Simulation summary

| formula | system | functional | remark | ¹⁷O quadrupolar coupling constant C_Q [MHz] |
|---|---|---|---|---|
| amorphous InGaZnO4 of low density (5.53 g/cm³) | O atom (bonded to 3 In at 2.05 to 2.11 Å), defect-free, quenched sample 3 | HSE06 on r2SCAN geometries | such values missed their lab check; a learned potential made the glass | 5.38 |
| amorphous In-Ga-Zn-O (In:Ga:Zn = 2:1:1) | O atom (bonded to 3 In and 1 Ga; 2.60 Å from the defect) at an O vacancy holding two H (charge +2; as one H on metal and a hydroxyl; the missing O was bonded to 3 In and 1 Zn; nearest metals Zn at 1.8 Å, In at 2.1 Å, In at 2.4 Å, In at 2.4 Å and Ga at 3.8 Å) | LAK on r2SCAN geometries | such values missed their lab check; a learned potential made the glass | 2.31 |